{"compound": "bare W(110)", "system": "reaction HfCp(NMe2)3 → C11H22HfN3* + H* (by C-H scission; HfCp(NMe2)3 = (cyclopentadienyl)tris(dimethylamido)hafnium) at a full inhibitor layer of hexafluoroacetylacetone (enol) (bound by Hhfac → C5HO2F6* + ½ H2; 2.0 per nm²), 1.48 nm² cell, gas at 10 Pa", "method": "transition-state theory on r2SCAN+rVV10", "remark": "not checked against measurements; a product has no bond to the surface, and might desorb; with estimated vibrations", "log10 of the reverse rate constant in s⁻¹ (250 °C)": 3.4}